Calculated properties

LDA gives Pt₂SSe₃ (P3m1) a density of states within about 0.4 eV of the Fermi energy of 0.243 states/eV per atom. LDA gives a substitutional In impurity at the Sn site (In_Sn) in tetragonal OSn (In doping level: 12.5%) a density of states within about 0.4 eV of the Fermi energy of 0.119 states/eV per atom.